DFT results

When gaseous V(NH2)2⁺ (triplet, cation of: diamidovanadium) is calculated with r2SCAN-D4//ωB97X-D3(BJ) (remark: the singlet is spin-contaminated, so the true gap is probably about twice this), the singlet energy relative to the triplet (without ZPE) is 0.55 eV.

We ran PBE0-D3(BJ)//ωB97X-D3(BJ) on gaseous Nb(NtBu)H (name: (tert-butylimido)hydridoniobium) (remark: the singlet is spin-contaminated, so the true gap is probably about twice this) and found that its singlet energy relative to the triplet (without ZPE) is 0.29 eV.

We ran ωB97M-V//ωB97X-D3(BJ) on gaseous Sn(dmamp)⁻ (triplet, rearranged, anion of: (1-dimethylamino-2-methyl-2-propoxo)tin) (remark: the singlet is spin-contaminated, so the true gap is probably about twice this) and found that its singlet energy relative to the triplet (without ZPE) is 0.16 eV.

We ran ωB97M-V//ωB97X-D3(BJ) on gaseous SnMe⁻ (triplet, anion of: methyltin) (remark: the singlet is spin-contaminated, so the true gap is probably about twice this) and found that its singlet energy relative to the triplet (without ZPE) is 0.18 eV.

When gaseous MoCl3(NEtMe) (name: trichloro(ethylmethylamido)molybdenum) is calculated with r2SCAN-D4//ωB97X-D3(BJ) (remark: the singlet is spin-contaminated, so the true gap is probably about twice this), the singlet energy relative to the triplet (without ZPE) is 0.33 eV.

We ran PBE0-D3(BJ)//ωB97X-D3(BJ) on gaseous HfF⁻ (triplet, anion of: hafnium monofluoride) (remark: the singlet is spin-contaminated, so the true gap is probably about twice this; more diffuse functions might bind the anion more; the ion is at best metastable) and found that its singlet energy relative to the triplet (without ZPE) is 0.11 eV.

We ran r2SCAN-D4//ωB97X-D3(BJ) on gaseous Ni(EtCp)⁻ (triplet, anion of: (ethylcyclopentadienyl)nickel) (remark: the singlet is spin-contaminated, so the true gap is probably about twice this; a ground state's spin is unsure) and found that its singlet energy relative to the triplet (without ZPE) is 0.17 eV.

We ran ωB97M-V//ωB97X-D3(BJ) on gaseous Si(NsBu2)⁻ (triplet, anion of: (di-sec-butylamido)silicon) (remark: the singlet is spin-contaminated, so the true gap may differ much; a ground state's spin is unsure) and found that its singlet energy relative to the triplet (without ZPE) is 0.05 eV.

When gaseous TiCl⁺ (triplet, cation of: titanium monochloride) is calculated with PBE0-D3(BJ)//ωB97X-D3(BJ) (remark: the singlet is spin-contaminated, so the true gap is probably about twice this), the singlet energy relative to the triplet (without ZPE) is 0.45 eV.

When gaseous MoF3Cl2⁻ (triplet, anion of: dichlorotrifluoromolybdenum) is calculated with ωB97M-V//ωB97X-D3(BJ) (remark: the singlet is spin-contaminated, so the true gap is probably about twice this), the singlet energy relative to the triplet (without ZPE) is 0.33 eV.

We ran ωB97M-V//ωB97X-D3(BJ) on gaseous IrMeF3⁻ (triplet, anion of: trifluoro(methyl)iridium) (remark: the singlet is spin-contaminated, so the true gap is probably about twice this) and found that its singlet energy relative to the triplet (without ZPE) is 0.39 eV.

We ran PBE0-D3(BJ)//ωB97X-D3(BJ) on gaseous IrF6⁻ (triplet, anion of: iridium hexafluoride) (remark: the singlet is spin-contaminated, so the true gap is probably about twice this) and found that its singlet energy relative to the triplet (without ZPE) is 0.30 eV.

We ran ωB97M-V//ωB97X-D3(BJ) on gaseous MoCl5(AsH3)⁻ (triplet, anion of: (arsine)pentachloromolybdenum) (remark: the singlet is spin-contaminated, so the true gap is probably about twice this) and found that its singlet energy relative to the triplet (without ZPE) is 0.35 eV.

When gaseous ZrI⁺ (triplet, cation of: zirconium monoiodide) is calculated with ωB97M-V//ωB97X-D3(BJ) (remark: the singlet is spin-contaminated, so the true gap is probably about twice this), the singlet energy relative to the triplet (without ZPE) is 0.16 eV.

When gaseous MoO2I⁻ (triplet, anion of: iododioxomolybdenum) is calculated with B2GP-PLYP-D3(BJ)//ωB97X-D3(BJ) (remark: the singlet is spin-contaminated, so the true gap may differ much), the singlet energy relative to the triplet (without ZPE) is 0.16 eV.

When gaseous Ni(EtCp)⁺ (triplet, cation of: (ethylcyclopentadienyl)nickel) is calculated with ωB97M-V//ωB97X-D3(BJ) (remark: the singlet is spin-contaminated, so the true gap is probably about twice this; a ground state's spin is unsure), the singlet energy relative to the triplet (without ZPE) is 0.33 eV.

We ran r2SCAN-D4//ωB97X-D3(BJ) on gaseous GeBr⁻ (triplet, anion of: bromogermylidyne radical) (remark: the singlet is spin-contaminated, so the true gap is probably about twice this) and found that its singlet energy relative to the triplet (without ZPE) is 0.21 eV.

When gaseous ZrF(OH) (name: fluoro(hydroxo)zirconium) is calculated with PBE0-D3(BJ)//ωB97X-D3(BJ) (remark: the singlet is spin-contaminated, so the true gap may differ much; a ground state's spin is unsure), the singlet energy relative to the triplet (without ZPE) is 0.12 eV.

When gaseous MoOF2 (name: difluorooxomolybdenum) is calculated with B2GP-PLYP-D3(BJ)//ωB97X-D3(BJ) (remark: the singlet is spin-contaminated, so the true gap is probably about twice this), the singlet energy relative to the triplet (without ZPE) is 0.26 eV.

We ran PBE0-D3(BJ)//ωB97X-D3(BJ) on gaseous GaO⁺ (triplet, cation of: gallium monoxide) (remark: the singlet is spin-contaminated, so the true gap is probably about twice this) and found that its singlet energy relative to the triplet (without ZPE) is 0.32 eV.

When gaseous Nb(NtBu)H2⁺ (triplet, rearranged, cation of: (tert-butylimido)dihydridoniobium) is calculated with PBE0-D3(BJ)//ωB97X-D3(BJ) (remark: a ground state's spin is unsure), the singlet energy relative to the triplet (without ZPE) is 0.21 eV.

We ran PBE0-D3(BJ)//ωB97X-D3(BJ) on gaseous BO2⁺ (triplet, cation of: boron dioxide) (remark: the singlet is spin-contaminated, so the true gap is probably about twice this) and found that its singlet energy relative to the triplet (without ZPE) is 0.23 eV.

We ran ωB97M-V//ωB97X-D3(BJ) on gaseous RhO3⁻ (triplet, anion of: rhodium trioxide) (remark: the singlet is spin-contaminated, so the true gap is probably about twice this) and found that its singlet energy relative to the triplet (without ZPE) is 0.37 eV.

We ran r2SCAN-D4//ωB97X-D3(BJ) on gaseous RhMeF2 (name: difluoro(methyl)rhodium) (remark: the singlet is spin-contaminated, so the true gap is probably about twice this) and found that its singlet energy relative to the triplet (without ZPE) is 0.36 eV.